First-principles data

## trigonal Tl2CuVCl6 (#164)
r²SCAN+U+rVV10 results
number of 6s electrons per thallium atom in filled states: 2.0
normalized first moment of the occupied Tl 6s projected density of states about the VBM: -4.52 eV
number of 6p electrons per thallium atom in filled states: 0.7
number of 3d electrons per copper atom in filled states: 9.7
normalized first moment of the occupied Cu 3d projected density of states about the VBM: -0.99 eV
number of 3d electrons per vanadium atom in filled states: 3.5